When Si-site Hf complexed with a N vacancy in beta-Si3N4 (charge -1, on the N site with 3 Si at 1.73 Å) is calculated with r2SCAN meta-GGA (remark: such values missed their lab check), the initial-state shift in N 1s core-electron binding energy (ΔCEBE) from its perfect-crystal value, for a single atom 3.4 Å from the defect center is -0.63 eV.

We ran r2SCAN meta-GGA on C on N's site next to S on N's site in BN (F-43m) (charge 0) (remark: such values missed their lab check) and found that its mean initial-state N 1s binding energy shift of 2 atoms at 2.9 Å from the defect centre, relative to the pristine crystal is -0.20 eV, its initial-state N 1s core-level binding energy shift relative to the pristine crystal, averaged over 4 atoms at 3.4 Å from the defect center (lower value of 2 inequivalent site types at that distance) is -0.29 eV, its initial-state N 1s core-level binding energy shift relative to the pristine crystal, averaged over 2 atoms at 3.4 Å from the defect center (higher value of 2 inequivalent site types at that distance) is 0.34 eV, its initial-state shift in N 1s core-electron binding energy (ΔCEBE) from its perfect-crystal value, for a single atom 3.8 Å from the defect center is -0.34 eV and its initial-state shift in N 1s core-electron binding energy (ΔCEBE) from its perfect-crystal value, for a single atom 3.9 Å from the defect center is 0.34 eV.

We ran r2SCAN meta-GGA on Ga-site Os in wurtzite GaN (charge +1) (remark: such values missed their lab check) and found that its N 1s binding energy shift from the defect-free crystal in the initial-state approximation, for one atom 2.0 Å from the defect centre (lower value of 2 site types at this distance) is 1.06 eV, its initial-state N 1s core-level binding energy shift relative to the pristine crystal, averaged over 3 atoms at 2.0 Å from the defect center (higher value of 2 inequivalent site types at that distance) is 1.18 eV and its initial-state shift in N 1s core-electron binding energy (ΔCEBE) from its perfect-crystal value, for a single atom 3.1 Å from the defect center is 0.56 eV.

We ran r2SCAN meta-GGA on Al-site K in wurtzite AlN (P6_3mc) (charge -2) (remark: such values missed their lab check) and found that its initial-state N 1s core-level binding energy shift relative to the pristine crystal, averaged over 3 atoms at 2.4 Å from the defect center (lower value of 2 inequivalent site types at that distance) is -2.41 eV, its initial-state N 1s core-level binding energy shift relative to the pristine crystal for an atom 2.4 Å from the defect center (higher value of 2 inequivalent site types at that distance) is -1.71 eV and its initial-state shift in N 1s core-electron binding energy (ΔCEBE) from its perfect-crystal value, for a single atom 3.2 Å from the defect center is -0.72 eV.